DFT results

gaseous Co(MeCp)(C4H6), name: (butadiene)(methylcyclopentadienyl)cobalt by ωB97M-V//ωB97X-D3(BJ) (remark: not checked against measurements; the double hybrid and the other functionals disagree; a ground state's spin is unsure) => adiabatic EA with rearrangement of the anion 0.21 eV
hydroxylated m-HfO2(001) at a bridging OH coverage of 7.6 nm⁻², surface Hf atom (bonded to 6 O, and to N of the adsorbate; 1.1 Å below the adsorbate-free surface's top heavy atom) beside the adsorbed product of the step O-Hf(C5H5)(NMe2)2* + H2O → O-Hf(C5H5)(NMe2)(OH)* + HNMe2 (earlier: HfCp(NMe2)3 binds at O-H and loses NMe2 as HNMe2), areal coverage of 0.95 per square nanometer by r2SCAN ΔSCF on r2SCAN+rVV10 geometries (remark: its lab check passed, but had no case like this; the product may have lower forms; less sure for a transition metal in a compound) => Hf 4f7/2 BE shift from the substrate signal 0.14 eV, Hf 4f7/2 CLS in the initial-state approximation, relative to the substrate peak 0.12 eV, final-state (screening) contribution to the Hf 4f7/2 binding energy shift from the substrate line 0.02 eV
reaction Rh(MeCp)(chd)* → Rh(chd)* + (MeCp)* on Rh(211), chd: 1,3-cyclohexadiene by harmonic transition-state theory on optB88-vdW//rev-vdW-DF2 (remark: the same calculation in rev-vdW-DF2 missed its lab check on barriers; an adsorbate's ring lies on the surface, and has nearly left its metal; no saddle, as the path falls straight to the products) => decadic logarithm of the forward rate coefficient in s⁻¹ at 200 °C 12.2, decadic logarithm of the forward rate coefficient in s⁻¹ at 300 °C 12.4, decadic logarithm of the forward rate coefficient in s⁻¹ at 400 °C 12.5
RuAl (ruthenium aluminide) (Pm-3m), P randomly substituted for Al, 24% of Al sites, equivalent to 11.8 per 100 total lattice sites by LDA on PBEsol geometries => electronic density of states at the Fermi energy, N(E_F) 0.49 states/(eV atom)
Ru(CH3C(CH)CHC(CH2)CH3) adsorbed on Ru(10-15) precovered with 13.3 O per nm², 1.35 nm² cell by r2SCAN+rVV10//rev-vdW-DF2 (remark: the same calculation in rev-vdW-DF2 missed its lab check on clean surfaces; the layer rearranges into a higher form than its reference, and a lower one may exist; the search may have missed a lower arrangement of the layer) => formation energy (reference species: Ru(s), CH4(g), H2(g)) 7.57 eV
α-cristobalite SiO2(101) surface with 4.9 single silanol groups per nm², band of the rock of CH3 bonded to O (6 modes per cell) at the reacting site before the step O-Hf(OMe)3* → O-HfH(OMe)2* + H2C=O (earlier: Hf(OMe)4 monomer binds at O-H and loses OMe as MeOH), in-plane cell area of 1.6 nm² by rev-vdW-DF2 (remark: not checked against measurements) => absolute IR intensity A per cell (E-field perpendicular to the surface) 5.0 km/mol
amorphous In-Ga-Zn oxide (In:Ga:Zn = 3:1:2), O atom (bonded to 1 In, 1 Ga and 1 Zn; 3.25 Å from the defect) at an O vacancy (charge 0; the missing O was bonded to 3 In and 1 Ga; nearest metals In at 1.9 Å, In at 2.1 Å, In at 2.3 Å, Ga at 2.9 Å and Zn at 3.3 Å) by LAK on r2SCAN geometries (remark: such values missed their lab check; a learned potential made the glass) => nuclear quadrupole coupling constant C_Q of ¹⁷O 4.45 MHz
clean Co(0001), ordered monolayer of the phosphonic acid C11H26NO3P (R-PO(OH)2 → RPO3H* + ½ H2, R = 11-aminoundecyl), 3.17 molecules/nm², 1 per cell by BEEF-vdW on rev-vdW-DF2 geometries (remark: not checked against measurements) => reaction energy per molecule relative to the uncoated surface and gas-phase molecules (negative = favorable) -1.87 eV, Φ_bare 5.13 eV
cation-codoped polar orthorhombic ZrO2 containing La (6.25% of cation sites) and Nb (6.25% of cation sites), Zr28La2Nb2O64 SQS (one configuration), (001) film strained biaxially by -2%, collective polarization reversal, anions crossing the cation planes, Pbcm-mediated by DFT-LDA (remark: the same calculation in r2SCAN+rVV10 missed its lab check; real films switch at far lower fields) => intrinsic E_c from the steepest slope of the path (forward) 14.8 MV/cm, intrinsic coercive field from max. dE/dP along the path, backward switching 13.7 MV/cm
the reaction Sc(acac)3* → Sc(CH3C(O)CHC(CH2)O)(acac)2* + H* on Al/Sc-terminated Al3Sc(111) precovered with 2.5 CH3CH(CH2)CH3 per nm², 2.03 nm² cell, acac: acetylacetonate by RPBE//rev-vdW-DF2 => apparent activation barrier, referenced to the gas-phase reactant 3.88 eV
interphase-boundary diffusion of Sn along coincidence-matched Cu(111)/O-terminated α-quartz SiO2(0001), 4:1 lattice match, 0° rotation, strains of 2.8% and 2.8% in SiO2 by GGA-PBEsol (remark: the same calculation in r2SCAN missed its lab check; an idealized interface) => relative energy of substitutional Sn, referenced to the most stable Sn state there 0.23 eV, energy of the Sn_Cu–v_Cu pair above the most favourable Sn configuration there 0.00 eV, interstitial or interstitialcy Sn defect energy, with the most stable Sn state there as zero 0.39 eV
interstitial H near the HfO2/GaN(0001) interface, 1.2 Å into the GaN from interface 1, the Ga face, (0001), of GaN against HfO2, bonded to 1 N at charge +1, bonded to 1 Ga + 1 Hf at charge -1, Fermi level at the VBM of GaN, against H2 molecules by HISS (remark: one site in one model; its depth differs with its charge; not checked against measurements) => formation energy (q = -1) 3.43 eV